Computed values

| Crystal | Symmetry | Functional | Result |
|---|---|---|---|
| orthorhombic ScSnS2Br | Pnma | the study of doping limits (r2SCAN+rVV10, against HSE06's band edges) | EC − EF at the n-type doping limit 0.83 eV; lowest Fermi level attainable by p-type doping, referenced to the VBM 0.31 eV; minimum of the electron and hole doping limits 0.31 eV |
| monoclinic Al4TiO8 | C2/m | the study of doping limits (r2SCAN, against HSE06's band edges) | EC − EF at the n-type doping limit 0.05 eV; lowest Fermi level attainable by p-type doping, referenced to the VBM 2.01 eV |
| cubic Ca3SnTe4 | Pm-3m | the study of doping limits (r2SCAN+rVV10, against HSE06's band edges) | EC − EF at the n-type doping limit 0.51 eV |
| orthorhombic Mg2CdTeSe2 | Cmc21 | the study of doping limits (r2SCAN+rVV10, against HSE06's band edges) | EC − EF at the n-type doping limit -0.08 eV; lowest Fermi level attainable by p-type doping, referenced to the VBM 0.13 eV; higher of the two doping limits, each measured into the gap from its band edge 0.13 eV |
| LaPr3Ga4O12 | Pm | the study of doping limits (r2SCAN, against HSE06's band edges) | EC − EF at the n-type doping limit 1.07 eV; lowest Fermi level attainable by p-type doping, referenced to the VBM 1.14 eV |
| monoclinic K15In7Ir8O30 | C2/m | the study of doping limits (r2SCAN, against HSE06's band edges) | EC − EF at the n-type doping limit 2.26 eV; lowest Fermi level attainable by p-type doping, referenced to the VBM -1.04 eV |
| orthorhombic Cu2Si2O5 | Ccc2 | the study of doping limits (r2SCAN, against HSE06's band edges) | EC − EF at the n-type doping limit 1.91 eV |
| orthorhombic Sr3Sn2O7 | Cmcm | the study of doping limits (r2SCAN, against HSE06's band edges) | EC − EF at the n-type doping limit -0.22 eV; lowest Fermi level attainable by p-type doping, referenced to the VBM 1.11 eV |
| hexagonal YZnAsO | P63mc | the study of doping limits (r2SCAN+rVV10, against HSE06's band edges) | EC − EF at the n-type doping limit 0.77 eV; lowest Fermi level attainable by p-type doping, referenced to the VBM -0.49 eV |
| rhombohedral TlSbO3 | R3m | the study of doping limits (r2SCAN, against HSE06's band edges) | EC − EF at the n-type doping limit -0.05 eV |
| PtSeS | P3m1 | the study of doping limits (r2SCAN+rVV10, against HSE06's band edges) | EC − EF at the n-type doping limit -0.59 eV |
| monoclinic Cu4GeS4 | P21/c | the study of doping limits (r2SCAN, against HSE06's band edges) | EC − EF at the n-type doping limit 0.74 eV; lowest Fermi level attainable by p-type doping, referenced to the VBM -0.22 eV |
| trigonal Li2HoYTe4 | P3m1 | the study of doping limits (r2SCAN+rVV10, against HSE06's band edges) | EC − EF at the n-type doping limit -0.16 eV |
| monoclinic Tl2Si2O7 | C2/m | the study of doping limits (r2SCAN, against HSE06's band edges) | EC − EF at the n-type doping limit -0.90 eV |
| Ag2CuAsO4 | P1 | the study of doping limits (r2SCAN, against HSE06's band edges) | EC − EF at the n-type doping limit 0.07 eV; lowest Fermi level attainable by p-type doping, referenced to the VBM -0.24 eV |
| orthorhombic CdInBr3 | Cmcm | the study of doping limits (r2SCAN+rVV10, against HSE06's band edges) | EC − EF at the n-type doping limit 1.30 eV |
| tetragonal GeSi7 | I-42m | the study of doping limits (r2SCAN, against HSE06's band edges) | EC − EF at the n-type doping limit -1.27 eV; lowest Fermi level attainable by p-type doping, referenced to the VBM -1.38 eV |
| cubic Zn3BeSe4 | P-43m | the study of doping limits (r2SCAN+rVV10, against HSE06's band edges) | EC − EF at the n-type doping limit 0.51 eV |
| tetragonal AgCuCdSiTe4 | I-4 | the study of doping limits (r2SCAN, against HSE06's band edges) | EC − EF at the n-type doping limit 0.70 eV; lowest Fermi level attainable by p-type doping, referenced to the VBM 0.00 eV |
| orthorhombic AgAlTeSe | I212121 | the study of doping limits (r2SCAN+rVV10, against HSE06's band edges) | EC − EF at the n-type doping limit 0.84 eV; lowest Fermi level attainable by p-type doping, referenced to the VBM 0.14 eV |
| orthorhombic BaSrCuH5 | Ama2 | the study of doping limits (r2SCAN+rVV10, against HSE06's band edges) | EC − EF at the n-type doping limit 0.49 eV |
| rhombohedral GeSi3 | R-3m | the study of doping limits (r2SCAN+rVV10, against HSE06's band edges) | EC − EF at the n-type doping limit -0.88 eV |
| monoclinic AgGeF5 | C2/c | the study of doping limits (r2SCAN, against HSE06's band edges) | EC − EF at the n-type doping limit 1.33 eV |